Relaxed structures from a DFT study of Al on Ge's site at the 90° Shockley partial in Ge (Fd-3m)

They can include metastable forms and reference structures, such as a clean host or a free molecule. Learned potentials proposed many of the starting structures, and made any amorphous part.

The defect in the dipole's cell (AlGe575, charge -1), relaxed in r2SCAN:
576
Lattice="19.6666 -19.7399 -0.006 21.9507 19.7399 -0.0039 0 0 16.0607" pbc="T T T"
Ge 17.184 -13.557 0.048
Ge 24.104 -13.556 0.039
Ge 19.495 -12.735 0.038
Ge 26.371 -12.687 0.027
Ge 12.453 -10.285 0.034
Ge 19.463 -10.273 -0.007
Ge 14.792 -9.45 -0.002
Ge 32.074 6.045 0.035
Ge 34.406 6.95 0.046
Ge 27.415 9.455 -0.003
Ge 29.751 10.3 0.036
Ge 15.836 12.7 0.031
Ge 22.711 12.746 0.04
Ge 18.104 13.569 0.043
Ge 25.023 13.568 0.05
Ge 21.937 -16.853 0.102
Ge 17.296 -16.018 0.1
Ge 7.796 -6.939 0.06
Ge 10.13 -6.039 0.051
Ge 10.118 -3.516 0.073
Ge 33.169 -3.02 0.112
Ge 5.273 -2.866 0.117
Ge 36.946 2.882 0.109
Ge 9.039 3.03 0.116
Ge 32.117 3.517 0.058
Ge 4.539 3.73 0.102
Ge 18.002 16.021 0.101
Ge 24.917 16.03 0.096
Ge 20.271 16.866 0.106
Ge 39.626 -0.412 0.199
Ge 2.583 0.425 0.205
Ge 4.938 -0.406 0.271
Ge 37.274 0.419 0.264
Ge 32.727 -0.644 0.542
Ge 9.485 0.652 0.549
Ge 30.348 -0.653 1.481
Ge 11.86 0.668 1.491
Ge 16.445 -0.414 1.762
Ge 23.403 -0.402 1.821
Ge 18.806 0.414 1.824
Ge 25.765 0.426 1.757
Ge 29.776 -10.222 1.933
Ge 32.088 -7.088 1.928
Ge 25.23 -6.985 1.937
Ge 20.664 -6.16 1.94
Ge 27.53 -6.18 1.913
Ge 20.776 -3.698 1.897
Ge 27.59 -3.74 1.871
Ge 13.728 -3.629 1.898
Ge 29.902 -3.033 1.856
Ge 16.131 -2.863 1.89
Ge 23.11 -2.854 1.884
Ge 19.097 2.867 1.887
Ge 26.08 2.876 1.885
Ge 12.306 3.05 1.862
Ge 28.486 3.637 1.883
Ge 21.429 3.709 1.898
Ge 14.618 3.755 1.875
Ge 14.678 6.195 1.917
Ge 21.543 6.171 1.94
Ge 16.979 6.998 1.939
Ge 23.875 6.997 1.95
Ge 10.12 7.103 1.935
Ge 12.433 10.238 1.939
Ge 22.955 -12.729 2.041
Ge 15.969 -10.273 2.011
Ge 22.918 -10.273 1.993
Ge 18.299 -9.454 1.996
Ge 11.287 -9.424 2.043
Ge 25.208 -9.43 1.979
Ge 18.334 -6.988 1.951
Ge 11.302 -6.913 2.046
Ge 34.36 -6.247 2.041
Ge 13.661 -6.115 1.959
Ge 28.547 6.123 1.953
Ge 7.85 6.259 2.047
Ge 30.909 6.917 2.035
Ge 17 9.443 1.982
Ge 30.918 9.429 2.041
Ge 23.908 9.463 1.996
Ge 19.291 10.286 1.995
Ge 26.238 10.28 2.009
Ge 19.252 12.741 2.044
Ge 18.486 -16.846 2.113
Ge 20.775 -16.016 2.103
Ge 13.667 -13.588 2.066
Ge 20.663 -13.559 2.052
Ge 15.993 -12.747 2.051
Ge 6.585 -6.14 2.072
Ge 34.299 -3.816 2.106
Ge 6.504 -3.666 2.112
Ge 36.52 -2.883 2.113
Ge 8.824 -2.766 2.121
Ge 33.378 2.781 2.116
Ge 5.688 2.898 2.12
Ge 35.702 3.675 2.101
Ge 7.91 3.827 2.111
Ge 26.212 12.754 2.051
Ge 21.545 13.572 2.054
Ge 21.436 16.029 2.105
Ge 23.727 16.859 2.113
Ge 1.471 -0.417 2.208
Ge 40.741 0.429 2.199
Ge 36.16 -0.43 2.296
Ge 6.049 0.446 2.302
Ge 8.428 -0.323 2.487
Ge 33.778 0.337 2.48
Ge 12.926 -0.311 3.574
Ge 29.286 0.324 3.568
Ge 26.884 -0.411 3.74
Ge 15.325 0.425 3.744
Ge 19.928 -0.418 3.837
Ge 22.281 0.429 3.835
Ge 28.629 -9.441 3.943
Ge 28.632 -7.022 3.925
Ge 30.947 -6.32 3.924
Ge 24.116 -6.143 3.939
Ge 30.95 -3.918 3.889
Ge 17.282 -3.698 3.904
Ge 24.222 -3.684 3.895
Ge 19.642 -2.872 3.9
Ge 26.54 -2.857 3.87
Ge 12.557 -2.761 3.897
Ge 29.651 2.775 3.89
Ge 15.667 2.872 3.874
Ge 22.567 2.884 3.899
Ge 17.985 3.697 3.897
Ge 24.929 3.707 3.9
Ge 11.257 3.934 3.895
Ge 18.091 6.156 3.942
Ge 11.262 6.336 3.93
Ge 13.577 7.037 3.929
Ge 13.579 9.455 3.948
Ge 26.372 -12.686 4.043
Ge 19.462 -10.273 4.009
Ge 26.34 -10.252 3.991
Ge 14.792 -9.45 4.015
Ge 21.773 -9.444 3.995
Ge 14.823 -6.965 3.971
Ge 21.806 -6.984 3.952
Ge 17.177 -6.165 3.954
Ge 25.031 6.174 3.952
Ge 20.402 6.995 3.952
Ge 27.387 6.971 3.968
Ge 20.434 9.456 3.997
Ge 27.414 9.456 4.012
Ge 15.87 10.265 3.996
Ge 22.745 10.284 4.009
Ge 29.754 10.29 4.048
Ge 15.837 12.699 4.048
Ge 21.942 -16.853 4.117
Ge 17.291 -16.019 4.11
Ge 17.184 -13.558 4.066
Ge 24.105 -13.556 4.055
Ge 19.496 -12.736 4.054
Ge 12.453 -10.284 4.051
Ge 7.797 -6.945 4.072
Ge 10.13 -6.041 4.066
Ge 10.117 -3.518 4.088
Ge 33.169 -3.016 4.125
Ge 5.273 -2.865 4.132
Ge 36.934 2.881 4.124
Ge 9.038 3.03 4.131
Ge 32.093 3.527 4.082
Ge 4.542 3.731 4.117
Ge 32.074 6.05 4.062
Ge 34.409 6.95 4.067
Ge 22.71 12.746 4.055
Ge 18.103 13.57 4.058
Ge 25.022 13.568 4.065
Ge 18 16.024 4.116
Ge 24.918 16.03 4.111
Ge 20.271 16.867 4.121
Ge 39.625 -0.411 4.213
Ge 2.585 0.425 4.22
Ge 4.939 -0.405 4.286
Ge 37.269 0.42 4.281
Ge 32.727 -0.638 4.56
Ge 9.485 0.652 4.565
Ge 30.349 -0.653 5.504
Ge 11.861 0.668 5.506
Ge 16.445 -0.414 5.776
Ge 23.402 -0.402 5.836
Ge 18.806 0.414 5.838
Ge 25.764 0.426 5.775
Ge 29.776 -10.223 5.949
Ge 32.088 -7.088 5.944
Ge 27.53 -6.18 5.928
Ge 20.776 -3.698 5.912
Ge 27.59 -3.74 5.887
Ge 13.728 -3.629 5.913
Ge 29.903 -3.034 5.873
Ge 16.131 -2.863 5.905
Ge 23.109 -2.855 5.9
Ge 19.097 2.867 5.9
Ge 26.078 2.876 5.903
Ge 12.306 3.05 5.878
Ge 28.484 3.636 5.913
Ge 21.429 3.709 5.909
Ge 14.618 3.755 5.891
Ge 14.678 6.195 5.932
Ge 15.969 -10.273 6.028
Ge 22.918 -10.273 6.008
Ge 18.299 -9.454 6.011
Ge 25.208 -9.43 5.994
Ge 18.334 -6.988 5.967
Ge 25.23 -6.985 5.952
Ge 20.664 -6.16 5.955
Ge 13.661 -6.115 5.974
Ge 28.547 6.123 5.972
Ge 21.544 6.172 5.954
Ge 16.979 6.998 5.955
Ge 23.875 6.997 5.965
Ge 10.12 7.103 5.95
Ge 17 9.443 5.998
Ge 23.908 9.463 6.01
Ge 12.433 10.238 5.954
Ge 19.291 10.285 6.01
Ge 26.238 10.28 6.025
Ge 18.487 -16.846 6.124
Ge 20.776 -16.016 6.115
Ge 13.667 -13.587 6.088
Ge 20.663 -13.559 6.068
Ge 15.993 -12.747 6.068
Ge 22.955 -12.729 6.056
Ge 11.287 -9.424 6.061
Ge 11.302 -6.913 6.062
Ge 34.359 -6.245 6.055
Ge 6.585 -6.141 6.084
Ge 34.297 -3.813 6.12
Ge 6.504 -3.667 6.125
Ge 36.519 -2.882 6.129
Ge 8.824 -2.766 6.136
Ge 33.379 2.782 6.124
Ge 5.688 2.898 6.136
Ge 35.703 3.676 6.119
Ge 7.91 3.827 6.128
Ge 7.85 6.259 6.062
Ge 30.908 6.918 6.063
Ge 30.918 9.43 6.058
Ge 19.252 12.741 6.058
Ge 26.212 12.754 6.066
Ge 21.545 13.572 6.069
Ge 21.436 16.029 6.119
Ge 23.727 16.859 6.127
Ge 1.471 -0.417 6.221
Ge 40.741 0.429 6.213
Ge 36.158 -0.43 6.314
Ge 6.049 0.446 6.318
Ge 8.428 -0.323 6.502
Ge 33.776 0.338 6.499
Ge 12.927 -0.31 7.589
Ge 29.286 0.328 7.589
Ge 26.885 -0.411 7.758
Ge 15.326 0.426 7.759
Ge 22.278 0.428 7.849
Ge 28.631 -7.023 7.94
Ge 30.946 -6.321 7.94
Ge 30.949 -3.92 7.906
Ge 17.281 -3.698 7.919
Ge 24.221 -3.684 7.911
Ge 19.641 -2.873 7.915
Ge 26.54 -2.857 7.887
Ge 12.557 -2.76 7.912
Ge 19.926 -0.418 7.851
Ge 29.658 2.779 7.916
Ge 15.669 2.872 7.889
Ge 22.561 2.884 7.911
Ge 17.987 3.697 7.912
Ge 24.919 3.707 7.914
Ge 11.257 3.934 7.911
Ge 11.262 6.336 7.946
Ge 13.577 7.037 7.944
Ge 19.463 -10.273 8.024
Ge 26.339 -10.253 8.007
Ge 14.791 -9.45 8.031
Ge 21.773 -9.444 8.01
Ge 28.629 -9.441 7.958
Ge 14.823 -6.965 7.987
Ge 21.806 -6.984 7.968
Ge 17.177 -6.164 7.969
Ge 24.116 -6.143 7.955
Ge 18.092 6.156 7.957
Ge 25.032 6.174 7.967
Ge 20.403 6.995 7.968
Ge 27.388 6.969 7.989
Ge 13.579 9.456 7.964
Ge 20.434 9.456 8.012
Ge 27.415 9.455 8.028
Ge 15.869 10.267 8.011
Ge 22.746 10.284 8.024
Ge 21.936 -16.853 8.133
Ge 17.298 -16.018 8.12
Ge 17.184 -13.557 8.083
Ge 24.104 -13.557 8.07
Ge 19.495 -12.735 8.069
Ge 26.371 -12.687 8.058
Ge 12.453 -10.286 8.069
Ge 7.796 -6.941 8.085
Ge 10.13 -6.039 8.082
Ge 10.118 -3.517 8.103
Ge 33.167 -3.016 8.139
Ge 5.273 -2.867 8.147
Ge 36.947 2.882 8.138
Ge 9.039 3.03 8.147
Ge 32.112 3.517 8.103
Ge 4.539 3.73 8.133
Ge 32.072 6.044 8.088
Ge 34.406 6.949 8.088
Ge 29.752 10.297 8.063
Ge 15.836 12.701 8.063
Ge 22.711 12.746 8.07
Ge 18.104 13.569 8.072
Ge 25.023 13.568 8.08
Ge 18.002 16.021 8.13
Ge 24.917 16.03 8.127
Ge 20.271 16.866 8.135
Ge 39.626 -0.412 8.226
Ge 2.583 0.425 8.236
Ge 4.938 -0.406 8.301
Ge 37.274 0.42 8.296
Ge 32.723 -0.64 8.58
Ge 9.485 0.652 8.58
Ge 30.342 -0.65 9.529
Ge 11.861 0.668 9.522
Ge 16.447 -0.413 9.792
Ge 23.399 -0.403 9.849
Ge 25.758 0.425 9.79
Ge 27.529 -6.181 9.943
Ge 20.775 -3.698 9.927
Ge 27.589 -3.742 9.903
Ge 13.729 -3.628 9.928
Ge 29.901 -3.033 9.888
Ge 16.132 -2.862 9.92
Ge 23.107 -2.855 9.914
Ge 18.807 0.414 9.853
Ge 19.099 2.867 9.916
Ge 26.069 2.876 9.909
Ge 12.306 3.049 9.893
Ge 28.466 3.626 9.936
Ge 21.432 3.709 9.926
Ge 14.619 3.755 9.905
Ge 14.679 6.195 9.947
Ge 15.969 -10.273 10.043
Ge 22.916 -10.274 10.023
Ge 29.775 -10.222 9.964
Ge 18.298 -9.454 10.026
Ge 25.207 -9.431 10.009
Ge 32.088 -7.087 9.959
Ge 18.334 -6.988 9.982
Ge 25.229 -6.986 9.967
Ge 20.663 -6.161 9.97
Ge 13.661 -6.113 9.99
Ge 28.555 6.117 9.988
Ge 21.544 6.171 9.97
Ge 16.979 6.998 9.97
Ge 23.876 6.996 9.981
Ge 10.12 7.103 9.965
Ge 17 9.443 10.013
Ge 23.909 9.462 10.026
Ge 12.433 10.239 9.969
Ge 19.292 10.285 10.025
Ge 26.239 10.28 10.041
Ge 18.479 -16.846 10.143
Ge 20.77 -16.018 10.132
Ge 13.663 -13.592 10.108
Ge 20.661 -13.56 10.083
Ge 15.987 -12.747 10.083
Ge 22.954 -12.73 10.071
Ge 11.287 -9.422 10.077
Ge 11.302 -6.913 10.076
Ge 34.358 -6.242 10.07
Ge 6.586 -6.143 10.101
Ge 34.297 -3.81 10.137
Ge 6.504 -3.668 10.141
Ge 36.522 -2.887 10.143
Ge 35.7 3.667 10.118
Ge 7.909 3.827 10.142
Ge 7.849 6.258 10.077
Ge 30.914 6.932 10.091
Ge 30.915 9.434 10.066
Ge 19.252 12.741 10.074
Ge 26.212 12.753 10.081
Ge 21.545 13.572 10.084
Ge 21.435 16.029 10.135
Ge 23.727 16.859 10.143
Ge 8.824 -2.767 10.151
Ge 1.468 -0.416 10.237
Ge 40.737 0.429 10.229
Ge 33.39 2.79 10.158
Ge 5.687 2.898 10.151
Ge 36.164 -0.438 10.326
Ge 6.048 0.446 10.333
Ge 8.428 -0.324 10.517
Ge 33.797 0.354 10.493
Ge 12.927 -0.311 11.604
Ge 29.252 0.331 11.605
Ge 26.873 -0.425 11.772
Ge 15.326 0.426 11.774
Ge 30.952 -3.915 11.92
Ge 17.283 -3.696 11.934
Ge 24.216 -3.689 11.926
Ge 19.643 -2.871 11.931
Ge 26.531 -2.864 11.901
Ge 12.557 -2.76 11.927
Ge 19.928 -0.417 11.867
Ge 22.281 0.429 11.866
Ge 29.656 2.763 11.911
Ge 15.669 2.872 11.904
Ge 22.566 2.884 11.93
Ge 17.988 3.697 11.928
Ge 24.926 3.706 11.931
Ge 11.257 3.934 11.925
Ge 19.461 -10.275 12.039
Ge 26.339 -10.253 12.022
Ge 14.794 -9.442 12.045
Ge 21.771 -9.446 12.026
Ge 28.629 -9.44 11.974
Ge 14.827 -6.96 12.001
Ge 21.804 -6.986 11.983
Ge 28.632 -7.021 11.955
Ge 30.947 -6.317 11.955
Ge 17.179 -6.161 11.984
Ge 24.113 -6.147 11.97
Ge 18.092 6.156 11.972
Ge 25.034 6.173 11.982
Ge 11.262 6.336 11.961
Ge 13.577 7.037 11.959
Ge 20.403 6.995 11.983
Ge 27.389 6.969 11.998
Ge 13.579 9.456 11.979
Ge 20.435 9.455 12.027
Ge 27.416 9.455 12.043
Ge 15.869 10.267 12.026
Ge 22.746 10.283 12.039
Ge 21.936 -16.854 12.148
Ge 17.281 -16.022 12.141
Ge 17.181 -13.56 12.096
Ge 24.104 -13.557 12.085
Ge 19.493 -12.737 12.084
Ge 26.371 -12.687 12.073
Ge 12.461 -10.28 12.082
Ge 7.797 -6.944 12.103
Ge 10.13 -6.041 12.097
Ge 10.118 -3.518 12.118
Al 32.08 3.509 12.12
Ge 4.538 3.73 12.148
Ge 32.073 6.031 12.095
Ge 34.385 6.962 12.097
Ge 29.755 10.292 12.079
Ge 15.836 12.701 12.078
Ge 22.711 12.745 12.085
Ge 18.104 13.568 12.088
Ge 25.023 13.568 12.095
Ge 18.002 16.02 12.146
Ge 24.917 16.03 12.142
Ge 33.168 -3.005 12.154
Ge 5.273 -2.867 12.163
Ge 39.621 -0.411 12.244
Ge 36.923 2.883 12.158
Ge 9.039 3.03 12.162
Ge 20.27 16.867 12.151
Ge 4.937 -0.407 12.316
Ge 2.582 0.425 12.251
Ge 37.267 0.421 12.312
Ge 32.74 -0.621 12.584
Ge 9.485 0.652 12.595
Ge 30.352 -0.645 13.522
Ge 11.861 0.668 13.537
Ge 16.446 -0.413 13.807
Ge 25.758 0.426 13.804
Ge 20.775 -3.699 13.943
Ge 27.592 -3.739 13.916
Ge 13.729 -3.628 13.943
Ge 29.904 -3.026 13.902
Ge 16.132 -2.862 13.936
Ge 23.108 -2.855 13.93
Ge 23.4 -0.403 13.868
Ge 18.807 0.415 13.869
Ge 19.099 2.867 13.932
Ge 26.071 2.876 13.939
Ge 12.306 3.049 13.908
Ge 28.47 3.626 13.915
Ge 21.432 3.709 13.942
Ge 14.619 3.755 13.921
Ge 22.917 -10.274 14.039
Ge 29.775 -10.222 13.979
Ge 18.298 -9.454 14.041
Ge 25.208 -9.43 14.025
Ge 32.088 -7.087 13.973
Ge 18.334 -6.988 13.997
Ge 25.23 -6.985 13.982
Ge 20.663 -6.161 13.985
Ge 27.53 -6.179 13.958
Ge 13.661 -6.113 14.005
Ge 28.555 6.116 13.998
Ge 14.678 6.195 13.962
Ge 21.544 6.171 13.985
Ge 16.979 6.998 13.985
Ge 23.876 6.996 13.995
Ge 10.12 7.103 13.98
Ge 17 9.444 14.028
Ge 23.909 9.462 14.041
Ge 12.433 10.239 13.984
Ge 19.292 10.285 14.041
Ge 20.77 -16.017 14.147
Ge 13.662 -13.594 14.106
Ge 20.661 -13.56 14.098
Ge 15.986 -12.749 14.096
Ge 22.954 -12.73 14.086
Ge 15.969 -10.274 14.056
Ge 11.287 -9.421 14.089
Ge 11.303 -6.912 14.092
Ge 34.358 -6.242 14.085
Ge 6.586 -6.143 14.116
Ge 34.296 -3.811 14.148
Ge 33.387 2.762 14.142
Ge 7.849 6.258 14.092
Ge 30.913 6.937 14.07
Ge 30.914 9.438 14.096
Ge 26.239 10.28 14.055
Ge 19.252 12.741 14.089
Ge 26.212 12.754 14.097
Ge 21.545 13.572 14.099
Ge 21.435 16.029 14.15
Ge 18.479 -16.846 14.156
Ge 6.504 -3.668 14.156
Ge 36.522 -2.887 14.159
Ge 8.824 -2.767 14.166
Ge 40.738 0.429 14.244
Ge 5.687 2.898 14.166
Ge 35.693 3.665 14.166
Ge 7.909 3.827 14.157
Ge 23.727 16.859 14.158
Ge 1.469 -0.416 14.252
Ge 36.16 -0.438 14.345
Ge 6.048 0.446 14.347
Ge 8.428 -0.324 14.532
Ge 33.79 0.341 14.538
Ge 12.927 -0.31 15.62
Ge 29.287 0.331 15.609
Ge 26.887 -0.41 15.784
Ge 15.326 0.426 15.79
Ge 30.95 -3.918 15.934
Ge 17.281 -3.698 15.95
Ge 24.222 -3.684 15.941
Ge 19.641 -2.872 15.946
Ge 26.54 -2.856 15.915
Ge 12.557 -2.76 15.943
Ge 19.926 -0.418 15.883
Ge 22.279 0.428 15.881
Ge 29.66 2.783 15.922
Ge 15.669 2.872 15.92
Ge 22.562 2.884 15.948
Ge 17.987 3.697 15.943
Ge 24.92 3.707 15.949
Ge 11.257 3.934 15.94
Ge 26.339 -10.253 16.037
Ge 21.773 -9.444 16.041
Ge 28.629 -9.441 15.989
Ge 14.823 -6.965 16.016
Ge 21.806 -6.983 15.998
Ge 28.631 -7.022 15.97
Ge 30.946 -6.32 15.969
Ge 17.177 -6.164 15.999
Ge 24.116 -6.143 15.985
Ge 18.092 6.156 15.987
Ge 25.032 6.174 15.998
Ge 11.262 6.336 15.976
Ge 13.577 7.037 15.974
Ge 20.403 6.995 15.998
Ge 27.389 6.969 16.007
Ge 13.579 9.456 15.994
Ge 20.434 9.456 16.043
Ge 15.869 10.267 16.04
Ge 22.746 10.284 16.054
